Calculated properties

r2SCAN meta-GGA run on Zr3Ta2Ge3 in P63/mcm, neutral Ta vacancy, 32-atom cell finished: mean density of states in a window of roughly ±0.4 eV centred on EF = 0.509 states/eV per atom
r2SCAN meta-GGA run on Ca2Au3Sn2 in C2/m, neutral Sn vacancy (13-fold site), 42-atom cell finished: mean density of states in a window of roughly ±0.4 eV centred on EF = 0.306 states/eV per atom
DFT (PBEsol) run on BaZnAlSi2 in I-4m2, neutral Ba vacancy, 25-atom cell finished: mean density of states in a window of roughly ±0.4 eV centred on EF = 0.333 states/eV per atom
HSEsol run on Ca2Zn3Al in P6_3/mmc finished: mean density of states in a window of roughly ±0.4 eV centred on EF = 0.325 states/eV per atom
DFT (PBEsol) run on Sc2TeSe in R-3m, neutral Te vacancy, 28-atom cell finished: mean density of states in a window of roughly ±0.4 eV centred on EF = 0.623 states/eV per atom
HISS run on Nb3W5 in Im-3m finished: mean density of states in a window of roughly ±0.4 eV centred on EF = 0.463 states/eV per atom
HSE06 hybrid DFT run on TiNbWN3 in P-6, neutral antisite W on the Ti sublattice, 36-atom cell finished: mean density of states in a window of roughly ±0.4 eV centred on EF = 0.096 states/eV per atom
HSE06 hybrid DFT run on In5Sn2Bi4 in P2/m, neutral antisite Bi on the Sn sublattice, 33-atom cell finished: mean density of states in a window of roughly ±0.4 eV centred on EF = 0.416 states/eV per atom
rMS-RPBEl run on Ti2GaN MAX phase, In atom occupying a Ti lattice site, 2.78% In finished: mean density of states in a window of roughly ±0.4 eV centred on EF = 0.415 states/eV per atom
HSE06 hybrid DFT run on LaZn2GaGe in P4/nmm, neutral Ga vacancy, 40-atom cell finished: mean density of states in a window of roughly ±0.4 eV centred on EF = 0.207 states/eV per atom
HSE06 hybrid DFT run on Ga2Al6N7P in P3m1, Pb substituting for Al (site 6 of 6), 1 in 18 finished: mean density of states in a window of roughly ±0.4 eV centred on EF = 0.052 states/eV per atom
r2SCAN meta-GGA run on Ca2MgCu4Ga3 in C222, Au atom occupying a Cu lattice site (site 2 of 3), 1 in 12 finished: mean density of states in a window of roughly ±0.4 eV centred on EF = 0.442 states/eV per atom